First-principles data

Within DFT-HSE06, orthorhombic Ag2 Pd3 Sn1(010) surface in Cmmm, orthorhombic (12.3 Å film) (remark: doubtful: it includes the strain energy of another functional's geometry) is found to have a surface energy σ of 1.04 J/m^2.
Within DFT-PBEsol, rhombohedral C4 Zr5(10-11) surface in R-3m, rhombohedral (8.6 Å film) is found to have a surface energy σ of 3.33 J/m^2.
orthorhombic Si1 Ti1 W1(100) surface in Pnma, orthorhombic (10.0 Å film) was studied in DFT-HSE06 (remark: doubtful: it includes the strain energy of another functional's geometry), where its surface energy σ equals 3.37 J/m^2.
Within DFT-PBEsol, orthorhombic Cu1 Ni2 Ti1(001) surface in Pmmn, orthorhombic (13.1 Å film) is found to have a surface energy σ of 2.28 J/m^2.
Within DFT-PBEsol, hexagonal In1 S2 Sc1(11-20) surface in P63/mmc, hexagonal (7.3 Å film) is found to have a surface energy σ of 0.64 J/m^2.
Within DFT-HSE06, the (11-20) surface of Hf4ZnInC2 in P-6m2 (6.5 Å film) (remark: doubtful: it includes the strain energy of another functional's geometry) is found to have a surface energy σ of 2.22 J/m^2.
Within DFT (LDA), L12 TiIr3(111) surface in Pm-3m, cubic (4.4 Å film) (remark: doubtful: it includes the strain energy of another functional's geometry) is found to have a surface energy σ of 2.83 J/m^2.
The (100) surface of SrRhGa3 in I4mm (8.7 Å film) was studied in DFT-HSE06 (remark: doubtful: it includes the strain energy of another functional's geometry), where its surface energy σ equals 0.86 J/m^2.
Within r²SCAN-L, the (10-10) surface of Mg3Ir2PdIn3 in P-62m (19.9 Å film) (remark: doubtful: it includes the strain energy of another functional's geometry) is found to have a surface energy σ of 1.18 J/m^2.
Within DFT-r2SCAN, the (11-20) surface of Pd2Te3 in R-3m (8.2 Å film) is found to have a surface energy σ of 0.61 J/m^2.
9R metallic lithium(0001) surface in R-3m, rhombohedral (14.9 Å film) was studied in BLYP (remark: doubtful: it includes the strain energy of another functional's geometry), where its surface energy σ equals 0.36 J/m^2.
hexagonal Al3 In2 Pd1 Y3(10-10) surface in P-62m, hexagonal (6.2 Å film) was studied in vdW-DF3-opt2 (remark: doubtful: it includes the strain energy of another functional's geometry), where its surface energy σ equals 1.37 J/m^2.
tetragonal Ba1 Bi1 Sb1 Zn1(100) surface in I4/mmm, tetragonal (6.8 Å film) was studied in HISS (remark: doubtful: it includes the strain energy of another functional's geometry), where its surface energy σ equals 0.62 J/m^2.
cubic Co1 Ru1 Sc2(110) surface in Fm-3m, cubic (4.4 Å film) was studied in WC (remark: doubtful: it includes the strain energy of another functional's geometry), where its surface energy σ equals 1.91 J/m^2.
trigonal Co5 Pd1(11-20) surface in P-3m1, trigonal (7.6 Å film) was studied in HISS (remark: doubtful: it includes the strain energy of another functional's geometry), where its surface energy σ equals 1.78 J/m^2.
Within DFT-r2SCAN, rhombohedral Al4 Ir2 Mn1(0001) surface in R-3m, rhombohedral (6.7 Å film) is found to have a surface energy σ of 1.83 J/m^2.
Within HSEsol+SOC, orthorhombic Ca1 La2 Zn1(001) surface in Immm, orthorhombic (12.3 Å film) (remark: doubtful: it includes the strain energy of another functional's geometry) is found to have a surface energy σ of 1.08 J/m^2.
The (110) surface of Mn2PtPd in Pmmm (6.6 Å film) was studied in DFT-PBEsol (remark: not the ground state), where its surface energy σ equals 1.64 J/m^2.
Within DFT-PBEsol, the (010) surface of Pb3Sn2S2Te3 in Cm (8.7 Å film) is found to have a surface energy σ of 0.32 J/m^2.
Within optB86b-vdW, the (010) surface of triclinic ZnTiO3 (zinc metatitanate) in P-1, triclinic (9.7 Å film) (remark: doubtful: it includes the strain energy of another functional's geometry) is found to have a surface energy σ of 0.71 J/m^2.
The (10-10) surface of ScMnGe in P-62m (11.3 Å film) was studied in DFT-r2SCAN (remark: doubtful), where its surface energy σ equals 1.69 J/m^2.
Within DFT-HSE06, monoclinic ordered Rb0.2Na0.8I(110) surface in C2/m, monoclinic (8.8 Å film) is found to have a surface energy σ of 0.18 J/m^2.
The (010) surface of orthorhombic Nb2C (niobium subcarbide) in Pnma, orthorhombic (4.6 Å film) was studied in DFT-r2SCAN, where its surface energy σ equals 3.07 J/m^2.
Within DFT-HSE06, the (010) surface of Ni3AgSn2Bi in Cm (10.4 Å film) (remark: doubtful: it includes the strain energy of another functional's geometry) is found to have a surface energy σ of 0.93 J/m^2.